DFT results

Calculations on the gas-phase ligand-exchange reaction TaCl5 + SiH2I2 → TaCl4I + SiH2ClI with ωB97M-V//ωB97X-D3(BJ) yield an Eckart tunneling coefficient of the highest-lying transition state at 100 °C of 1, an Eckart tunneling coefficient of the highest-lying transition state at 200 °C of 1, an Eckart tunneling coefficient of the highest-lying transition state at 300 °C of 1 and an Eckart tunneling coefficient of the highest-lying transition state at 400 °C of 1.